Calculated properties

a single C adatom on Ag(100); r2SCAN+rVV10; distance to the nearest Ag atom (at its lowest site) 2.14 Å; height above the clean surface's outermost atom (at its lowest site) 0.26 Å; Bader charge (at its lowest site) -0.71 e; magnitude of its Hirshfeld spin moment (at its lowest site) 0.00 μB